DFT results

r2SCAN gives an O atom (bonded to 2 In and 1 Ga at 1.85 to 2.24 Å) in InGaZnO₄ with an amorphous structure (pristine structure from quench run 2) (remark: such values missed their lab check; a learned potential made the glass) an oxygen-17 quadrupolar coupling C_Q of 5.28 MHz and an asymmetry η_Q of the quadrupole coupling tensor of 0.68.
r2SCAN predicts that an O atom (bonded to 3 In; to 4 In without the defect; 2.24 Å from the defect) at an O vacancy (charge 0; the missing O was bonded to 3 In and 1 Ga; nearest metals In at 1.5 Å, In at 1.9 Å, Ga at 2.4 Å, In at 2.8 Å and Zn at 3.2 Å) in amorphous 2:1:1 indium-gallium-zinc oxide (remark: such values missed their lab check; a learned potential made the glass; includes a lasting rearrangement of the glass) has an oxygen-17 quadrupolar coupling C_Q of 4.10 MHz and an asymmetry η_Q of the quadrupole coupling tensor of 0.49.
HSE06 on r²SCAN geometries gives an O atom (bonded to 1 Ga and 3 Zn; 1.96 Å from the defect) at an O vacancy holding one H (charge -1; as H on metal; the missing O was bonded to 1 In, 1 Ga and 2 Zn; nearest metals Ga at 1.5 Å, Zn at 1.9 Å, Zn at 2.6 Å, In at 2.7 Å and Ga at 3.6 Å) in amorphous 1:3:2 indium-gallium-zinc oxide (remark: such values missed their lab check; a learned potential made the glass; it may ionize in a larger cell; metals trap two of the electrons, and in HSE06 such forms are almost never as stable as charge +1) an oxygen-17 quadrupolar coupling C_Q of 3.29 MHz.